First-principles data

tetragonal SrTiO3 (I4/mcm), F on O's site next to a vacancy of Ti, charge -3, on the O site with 2 Ti at 1.96 Å and 4 Sr at 2.67 to 2.85 Å, atom: O with 1 Ti at 1.78 Å and 4 Sr at 2.51 to 2.78 Å, 2.1 Å from the defect by r2SCAN ΔSCF (remark: such values missed their lab check) => O 1s BE shift referenced to the same crystallographic site in the pristine host -0.52 eV, O 1s core-level shift with respect to the site-averaged pristine bulk value -0.52 eV, initial-state term of ΔEB(O 1s) (defective minus perfect crystal, same site) -0.56 eV, final-state relaxation contribution to the O 1s BE shift from the perfect-lattice value at the same site 0.04 eV